| Crystal | Symmetry | Functional | Volume per atom [Å3/atom] |
|---|---|---|---|
| LiYRuH6 | #216 | r2SCAN | 9 |
| Ca2SnGeTe4 | Cm | r2SCAN | 32 |